DFT results

compound, case, theory, remark, "hole–dopant coupling strength (RMS matrix element × cell volume, Δk = 0.78 Å⁻¹, 0.29 eV from the VBM) [eV Å³]"
GaAs (F-43m) at 6.25% Hg occupancy of the Ga site (1.4×10²¹ Hg atoms per cm³), "without spin-orbit coupling, periodic arrangement of neutral dopant atoms, undoped bulk r2SCAN cell dimensions", HSE06 on r²SCAN geometries, not checked against measurements, 120